compound  symmetry  system  method  remark  maximum zone-center phonon frequency (no LO-TO splitting) [cm-1]
ScAl<sub>2</sub>CNO  R-3m, no. 166  ε_[11-20] = +3%, uniaxial  SevenNet-l3i5+D3(BJ) (machine-learned potential)  without LO-TO splitting  733
SrPtTeO<sub>6</sub>  P312, no. 149  (0001) in-plane biaxial strain of -4.5%  PBEsol  without LO-TO splitting  675
In<sub>3</sub>GaAl<sub>2</sub>As<sub>6</sub>  Pmm2, no. 25  -  PBEsol  without LO-TO splitting  342
Ta<sub>3</sub>VRh<sub>4</sub>  I4/mmm, no. 139  -  PBEsol  without LO-TO splitting  236
TaPt<sub>2</sub>Ag  I4/mmm, no. 139  using the HfPt<sub>2</sub>Ag cell parameters  PET-OMat-S (machine-learned potential)  without LO-TO splitting  173
D022 Pd<sub>3</sub>In  -  pressurized to 7.5 GPa  vdW-DF2  without LO-TO splitting  190
SrCaNBr  P6<sub>3</sub>mc, no. 186  -  r2SCAN+D4  without LO-TO splitting  477
KNa<sub>2</sub>VO<sub>4</sub>  I-42m, no. 121  pressurized to 2.5 GPa  PBEsol  without LO-TO splitting  825
Ti<sub>2</sub>NbSn  Ama2, no. 40  -  PBEsol  without LO-TO splitting  290
AsSeCl  P2<sub>1</sub>/m, no. 11  -  HSE06+D3(BJ)  without LO-TO splitting  287
Ta3N2  R-3c  -  MACE-MPA-0 (machine-learned potential)  without LO-TO splitting  559
AgIn<sub>2</sub>  Fm-3m, no. 225  -  PBEsol  without LO-TO splitting  132